At the DFT-HSE06 level, monoclinic Gd2BaS3 (C2/m) shows a DOS within ~0.4 eV of E_F of 0.322 states/eV per atom and a maximum local spin moment of 7.130 μ_B. According to DSH, monoclinic SbGaO3 (Cm) has a computed minimum direct band gap of 4.898 eV and a median ħω of optical transitions of 8.964 eV. According to r²SCAN+SOC, TcPt3O6 (Cmmm) (-1.5% biaxial strain in the (010) plane) has a computed bandgap energy of 0.00 eV. According to DFT-r2SCAN, orthorhombic ScTlO2 (Ima2) has an orientationally averaged effective hole mass (harmonic average) of 1.329 m0.